We ran HSE06 ΔSCF on r²SCAN+rVV10 geometries on amorphous Al2O3 with 7.2 F per nm² (remark: its lab check passed, but had no case like this; one small patch, and a learned potential made the glass; the surface is metastable, as it has a lower form; its calibration, in a metal, may not carry over) and found that its core-level Al 2p3/2 binding energy (interior line, about 5 Å deep, from the vacuum level, calibrated to one measured line) is 81.20 eV.

When a surface Al atom (bonded to 3 N and F; 1.8 Å below the adsorbate-free surface's top heavy atom) beside reacted AlMe2Cl (split into C2H6Al (on Al and F) and Cl (on Al)) on F-covered AlN(0001) (3 F per 4 topmost Al) (coverage = 1.00/nm2) is calculated with PBEsol ΔSCF on r²SCAN+rVV10 geometries (remark: its lab check passed, but had no case like this; the slab has an unscreened polarization field; the slab's own field lowers the top's lines by roughly 0.55 eV against the substrate's; its calibration, in a metal, may not carry over; other products may be lower), the core-level Al 2p3/2 binding energy (from the vacuum level of the adsorbate-free surface, calibrated to one measured line) is 80.73 eV.

We ran PBEsol ΔSCF on r²SCAN+rVV10 geometries on a surface Al atom (bonded to 6 Ni and 4 Al, and to B of the adsorbate; 0.1 Å above the adsorbate-free surface's top heavy atom) beside intact adsorbed BH3 on bare NiAl(110) (coverage 1.08 per nm²) (remark: its lab check passed, but had no case like this; its calibration, in a metal, may not carry over) and found that its core-level Al 2p3/2 binding energy (from the Fermi level, calibrated to one measured line) is 72.65 eV.